| compound | space group | case | functional | computed VBM–CBM gap [eV] | experiment |
|---|---|---|---|---|---|
| Be2Cd3S3Te2 | R3m | - | HSE06 | 0.88 | - |
| M'-LuTaO4 | P2/c | - | HSE06 | 5.78 | - |
| TiCu2Zn | Fm-3m | - | r2SCAN-L | 0.00 | - |
| HfV₂N | P4/nmm | - | AM05 | 0.00 | - |
| MgNbVO₂F₈ | Cm | +2.4% axial strain in the [100] direction | r2SCAN+rVV10 | 3.15 | - |
| MoReS₃Te | P3m1 | - | rVV10 | 0.00 | - |
| CdInGa₄ | I4̄m2 | - | HSE06 | 0.00 | - |
| Rb₂La₂SSe₃ | P3m1 | with the lattice vectors of Cs₂La₂SSe₃ | evGW0@r2SCAN | 3.72 | - |
| chalcopyrite CuAlS2 | I-42d | +3% uniaxial strain along [001], other dimensions held | HSE06 | 3.02 | unstrained CuAlS2 (chalcopyrite, I-42d): band gap = 3.5 eV |
| V₄Co₄SiGe₃ | P4̄3m | - | evGW0@PBEsol | 1.01 | - |
| BeLi2Cl4 | I-42m | - | PBEsol | 6.11 | - |
| WMoRu | P4/nmm | with the lattice vectors of NbMoRu | HSE12s | 0.00 | - |